Ta2NbWMo2 [Cmm2]; r2SCAN+SOC; density of states within about 0.2 eV of the Fermi energy 0.687 states/eV per atom
In2Te3 (diindium tritelluride), ultrathin sheet; DFT-PBEsol; density of states within about 0.2 eV of the Fermi energy 0.392 states/eV per atom; average in-plane Young's modulus Y_2D 51.10 N/m